Computed values

* glassy Ge–Sb–Te–S (9 at.% Ge, 15 at.% Sb, 32 at.% Te and 44 at.% S): r²SCAN+rVV10 (remark: a learned potential made the glass; this method failed its lab check; its conductivities tend to be low) vibrational thermal conductivity at 600 K in the Allen–Feldman model 0.153 W/m·K
* glassy AlBSiOx (Al:B:Si = 57:35:8): r²SCAN+rVV10 (remark: a learned potential made the glass; this method failed its lab check; its conductivities tend to be low) vibrational thermal conductivity at 100 K in the Allen–Feldman model 0.440 W/m·K, vibrational thermal conductivity at 150 K in the Allen–Feldman model 0.656 W/m·K, vibrational thermal conductivity at 200 K in the Allen–Feldman model 0.819 W/m·K, vibrational thermal conductivity at 250 K in the Allen–Feldman model 0.940 W/m·K, vibrational thermal conductivity at 400 K in the Allen–Feldman model 1.15 W/m·K, vibrational thermal conductivity at 500 K in the Allen–Feldman model 1.22 W/m·K
* glassy Ge–Sb–Se (26 at.% Ge, 17 at.% Sb and 57 at.% Se): r²SCAN+rVV10 (remark: a learned potential made the glass; this method failed its lab check; its conductivities tend to be low) vibrational thermal conductivity at 100 K in the Allen–Feldman model 0.144 W/m·K, vibrational thermal conductivity at 150 K in the Allen–Feldman model 0.153 W/m·K, vibrational thermal conductivity at 200 K in the Allen–Feldman model 0.157 W/m·K, vibrational thermal conductivity at 250 K in the Allen–Feldman model 0.159 W/m·K, vibrational thermal conductivity at 400 K in the Allen–Feldman model 0.162 W/m·K, vibrational thermal conductivity at 500 K in the Allen–Feldman model 0.162 W/m·K
* glassy B0.505C0.084N0.411:H (5 at.% H, density 3.013 g/cm³): r²SCAN+rVV10 (remark: a learned potential made the glass; the glass is under strong stress; this method failed its lab check; its conductivities tend to be low) vibrational thermal conductivity at 100 K in the Allen–Feldman model 0.454 W/m·K, vibrational thermal conductivity at 150 K in the Allen–Feldman model 0.890 W/m·K, vibrational thermal conductivity at 200 K in the Allen–Feldman model 1.34 W/m·K, vibrational thermal conductivity at 250 K in the Allen–Feldman model 1.76 W/m·K, vibrational thermal conductivity at 400 K in the Allen–Feldman model 2.64 W/m·K, vibrational thermal conductivity at 500 K in the Allen–Feldman model 2.98 W/m·K
* glassy SiB2N3H4 (density 2.261 g/cm³): r²SCAN+rVV10 (remark: a learned potential made the glass; this method failed its lab check; its conductivities tend to be low) vibrational thermal conductivity at 600 K in the Allen–Feldman model 1.32 W/m·K
* amorphous Zr63Si31Hf6 oxide: r²SCAN+rVV10 (remark: a learned potential made the glass; this method failed its lab check; its conductivities tend to be low) vibrational thermal conductivity at 600 K in the Allen–Feldman model 0.967 W/m·K
* glassy Si-Al-O-N (cation ratio Si:Al = 67:33, N/(N+O) = 0.38): r²SCAN+rVV10 (remark: a learned potential made the glass; this method failed its lab check; its conductivities tend to be low) vibrational thermal conductivity at 600 K in the Allen–Feldman model 1.49 W/m·K
* amorphous Sn55Ga29Al16 oxide: r²SCAN+rVV10 (remark: a learned potential made the glass; this method failed its lab check; its conductivities tend to be low) vibrational thermal conductivity at 100 K in the Allen–Feldman model 0.422 W/m·K, vibrational thermal conductivity at 150 K in the Allen–Feldman model 0.579 W/m·K, vibrational thermal conductivity at 200 K in the Allen–Feldman model 0.692 W/m·K, vibrational thermal conductivity at 250 K in the Allen–Feldman model 0.772 W/m·K, vibrational thermal conductivity at 400 K in the Allen–Feldman model 0.902 W/m·K, vibrational thermal conductivity at 500 K in the Allen–Feldman model 0.942 W/m·K
* amorphous Zn68W20Ge12 oxide: r²SCAN+rVV10 (remark: a learned potential made the glass; this method failed its lab check; its conductivities tend to be low) vibrational thermal conductivity at 600 K in the Allen–Feldman model 0.699 W/m·K
* glassy SiNaAlOx (Si:Na:Al = 41:32:27): r²SCAN+rVV10 (remark: a learned potential made the glass; this method failed its lab check; its conductivities tend to be low) vibrational thermal conductivity at 100 K in the Allen–Feldman model 0.432 W/m·K, vibrational thermal conductivity at 150 K in the Allen–Feldman model 0.587 W/m·K, vibrational thermal conductivity at 200 K in the Allen–Feldman model 0.692 W/m·K, vibrational thermal conductivity at 250 K in the Allen–Feldman model 0.765 W/m·K, vibrational thermal conductivity at 400 K in the Allen–Feldman model 0.892 W/m·K, vibrational thermal conductivity at 500 K in the Allen–Feldman model 0.936 W/m·K
* amorphous Hf40Ta35La25 oxide: r²SCAN+rVV10 (remark: a learned potential made the glass; this method failed its lab check; its conductivities tend to be low) vibrational thermal conductivity at 600 K in the Allen–Feldman model 0.876 W/m·K
* glassy Zn-In-O (cation ratio Zn:In = 71:29): r²SCAN+rVV10 (remark: a learned potential made the glass; this method failed its lab check; its conductivities tend to be low) vibrational thermal conductivity at 600 K in the Allen–Feldman model 0.870 W/m·K